First-principles data

ScMnSi(0001) surface (P-62m) (terminated by Mn3Si2 over Sc3Si) was studied in r2SCAN, where its work function equals 4.50 eV.

Within r2SCAN, a statistically disordered mixed crystal of YSi1−xGax (x = 0.5) (Cmcm) is found to have a formation energy of -0.85 eV per atom.

Within HSE06, barium incorporated on the hafnium sublattice neighboring indium incorporated on the hafnium sublattice in monoclinic hafnium dioxide (P21/c) (remark: the host may rearrange around Ba_Hf–In_Hf(0); shallow levels aren't counted) is found to have a highest stable charge of 0 e.

Gd2Ir3Al9(001) surface (Cmcm) (terminated by 2 Al over Al) was studied in r2SCAN, where its work function equals 4.56 eV.

Within r²SCAN+rVV10, Sn3Te4(01-12) surface (R-3m) (terminated by 2 Te over Sn) is found to have a work function of 4.82 eV.

Within HSE06, a statistically disordered mixed crystal of CdxMg1−xSe (x = 0.114) (P63mc) is found to have a calculated band gap of 3.36 eV.

Within r²SCAN with HSE06 band edges, an oxygen self-interstitial in dysprosium orthoniobate (I41/a) (growth conditions giving the lowest defect formation energy) is found to have a formation energy with Fermi level at valence band top (charge +2) of 0.87 eV, a formation energy with Fermi level at valence band top (charge +1) of 1.70 eV, a formation energy with Fermi level at valence band top (charge 0) of 2.63 eV, a formation energy with Fermi level at valence band top (charge -1) of 5.29 eV and a formation energy with Fermi level at valence band top (charge -2) of 7.71 eV.

La on Cu's site in La3Cu3Sb4 (I-43d) was studied in r²SCAN with HSE06 band edges (remark: further charges may be stable), where its unpaired electrons (charge +2) equals 0.00 and its unpaired electrons (charge +1) equals 1.

Gallium incorporated on the hafnium sublattice neighboring yttrium incorporated on the hafnium sublattice in hafnium zirconate (Pc) (ordered mixed crystal) was studied in r2SCAN (remark: some electrons of Ga_Hf–Y_Hf(-4) may be the host's own; the host may rearrange around Ga_Hf–Y_Hf(-4)), where its metastable transition level above valence band (-3/-4) equals 4.56 eV.

Magnesium incorporated on the gallium sublattice in Ga5As3S3 (Pmm2) (Wyckoff position 2g (0, 0.35, 0.03), chemical potential limit giving the lowest defect formation energy) was studied in r²SCAN with HSE06 band edges (remark: further charges may be stable), where its formation energy with Fermi level in mid gap equals 0.85 eV.

Within r²SCAN+rVV10, C14H14Cl2N4Pb(102) surface (P2/c) (terminated by H over H and CH2Cl) is found to have a surface energy of 0.12 J/m².

A statistically disordered mixed crystal of La2Bi0.267Te0.733O2 (I4/mmm) was studied in HSE06, where its calculated band gap equals 0.87 eV.

ScZrAu2Ga2(0001) surface (P-6m2) (terminated by a half-occupied layer of Sc over Au) was studied in r2SCAN, where its work function equals 2.74 eV.

Within r2SCAN, the (100) surface plane of kröhnkite (Na2Cu(SO4)2·2H2O) (terminated by a half-occupied layer of CuO2 over H) is found to have a moment within spheres of topmost atoms (Cu) of 0.62 μB.

LiTlCl4 (C2/m) was studied in HSE06, where its calculated layer band gap equals 3.56 eV.

Phosphorus incorporated on the zirconium sublattice in monoclinic zirconium oxide (P21/c) was studied in r²SCAN with HSE06 band edges, where its emission width at 300 K (hole capture at charge -1) equals 0.74 eV.

Within r²SCAN with HSE06 band edges, a nitrogen-site vacancy in Li8N2Te (I41md) is found to have a unpaired electrons (charge +3) of 0.00, a unpaired electrons (charge +2) of 1, a unpaired electrons (charge +1) of 0.00 and a unpaired electrons (charge 0) of 1.

Within r2SCAN, V4WMo3(011) surface (Pmmm) (terminated by VMo over VW) is found to have a work function of 3.87 eV.

F on O's site next to a vacancy of Y in cubic Y2O3 (Ia-3) was studied in r2SCAN (remark: the host may rearrange around F_O–v_Y(+2); the host may rearrange around F_O–v_Y(+1)), where its transition level above valence band (+2/+1) equals 0.02 eV.

The (100) surface of NpBe13 (Fm-3c) (ending in half a plane of Np over 2 Be) was studied in r2SCAN, where its work function equals 3.29 eV.

Within r²SCAN with HSE06 band edges, an arsenic-site vacancy in Ga7AlAs8 (F-43m) (site 16e, (x, y, z) = (0.88, 0.88, 0.88), μ limit with the lowest defect E_form) (remark: further charges may be stable) is found to have a formation energy with Fermi level in mid gap of 2.82 eV.

Within r²SCAN with HSE06 band edges, oxygen incorporated on the antimony sublattice in TaRuSb (F-43m) (remark: further charges may be stable) is found to have a unpaired electrons (charge 0) of 1, a unpaired electrons (charge -1) of 0.00 and a unpaired electrons (charge -3) of 0.00.

Within PBE0, a zinc divacancy in indium gallium zinc oxide (P2/m) (ordered mixed crystal) (remark: v_Zn–v_Zn(-4) may not be converged; v_Zn–v_Zn can rearrange into a lower defect) is found to have a binding energy (positive if they attract) (v_Zn(-2) + v_Zn(-2) → v_Zn–v_Zn(-4)) of -1.26 eV.

Within DD-RSH-CAM, carbon incorporated on the arsenic sublattice in Zn2Si2SbAs3 (C2) (site multiplicity 2, Wyckoff letter b, coordinates 0, 0.76, 0.5) is found to have a transition level above valence band (0/-1) of 0.02 eV and a transition level below conduction band (0/-1) of 1.38 eV.

Within HSE06, the (001) surface of Cu2V2O7 (P-1) (ending in half a plane of Cu over O, 2 O and V, from the bulk band edges) is found to have an ionization potential of 7.91 eV.

Within r²SCAN with HSE06 band edges, F on O's site in scheelite-type CaMoO4 (I41/a) (in the growth that favours it most) (remark: further charges may be stable) is found to have a formation energy with Fermi level in mid gap of 0.19 eV.

Within r²SCAN with HSE06 band edges, chlorine incorporated on the oxygen sublattice in Y3ScO6 (Ia-3) is found to have a unpaired electrons (charge +1) of 0.00, a unpaired electrons (charge 0) of 1 and a unpaired electrons (charge -1) of 0.00.

The (100) surface of Bi2O2Se (C2/c) (ending in Bi over O) was studied in r²SCAN+rVV10, where its surface energy equals 0.37 J/m².

PbBi2Se2S2 (R-3m) was studied in HSE06, where its calculated layer band gap equals 1.43 eV.

Within CCSD(T) embedded in RPA+, H_i diffusion in InGaAs2 (ordered zinc-blende, 1+ charge state) (remark: The program warned of gap_may_close; The region's orbitals weren't clearly set apart from the rest in both structures, so the two regions may not be alike) is found to have a migration barrier (along [0 1 0]) of 0.74 eV.

Within r2SCAN, GdScS3(001) surface (Pnma) (terminated by 2 S over S) is found to have a moment within spheres of topmost atoms (Gd) of 6.96 μB.

barium magnesium tetrafluoride(001) surface (Cmcm) (terminated by a half-occupied layer of F over BaMgF, from the bulk band edges) was studied in r2SCAN, where its ionization potential equals 8.65 eV.